Simulation summary

Calculations on Cr_Ga in zinc blende GaAs in F-43m (-1 charge state, spin-2, near-Cs symmetry) with HSE06 yield a net spin magnetization summed over all As sites of -0.06 electrons, a net spin magnetization summed over all Cr sites of 3.91 electrons and a net spin magnetization summed over all Ga sites of 0.15 electrons.
With PBEsol on HSE06 geometries, we obtain for As_Ga in β-Ga2O3 (defect charge +1, S = 1/2, Ga position (4 × O, d_avg = 1.84 Å), ~Cs point symmetry) (remark: this charge is never the stable one) a net spin magnetization summed over all As sites of 0.29 electrons, a net spin magnetization summed over all Ga sites of 0.06 electrons and a net spin magnetization summed over all O sites of 0.65 electrons.